Simulation summary

Compound & Space group & Method & r2SCAN band gap with spin-orbit coupling [eV] \\
\hline
triclinic NaTlS₂O₇ & P1̄, triclinic & r²SCAN + spin-orbit coupling & 5.16 \\
monoclinic C₁₀H₈F₃NO₃S & P2₁, monoclinic & r²SCAN + spin-orbit coupling & 4.40 \\
rhombohedral Rb₄CdF₆ & R3̄c, rhombohedral & r²SCAN + spin-orbit coupling & 5.43 \\
YAg2BiS4 & P2/m & r²SCAN + spin-orbit coupling & 0.74 \\
trigonal NaLi₂LaP₂ & P3̄m1, trigonal & r²SCAN + spin-orbit coupling & 1.05 \\
CsLiPb2Br6 & R3 & r²SCAN + spin-orbit coupling & 1.99 \\
triclinic HfZr₃O₈ & P1, triclinic & r²SCAN + spin-orbit coupling & 4.42 \\
α-BeSO₄ & - & r²SCAN + spin-orbit coupling & 7.89 \\
orthorhombic BaSrMgAs₂ & Cmc2₁, orthorhombic & r²SCAN + spin-orbit coupling & 1.38 \\
rhombohedral TlSrSeBr & R3m, rhombohedral & r²SCAN + spin-orbit coupling & 2.66 \\
TlAgHgS2 & C2/m & r²SCAN + spin-orbit coupling & 0.54 \\
monoclinic SrGe₅Br₁₂ & C2/m, monoclinic & r²SCAN + spin-orbit coupling & 2.42 \\